Computed values

formula	symmetry	functional	compression modulus [GPa]	lab value
rock-salt CaO	Fm-3m	r2SCANh	119	bulk modulus = 117 GPa (rock salt, 298 K, adiabatic, pulse ultrasonics)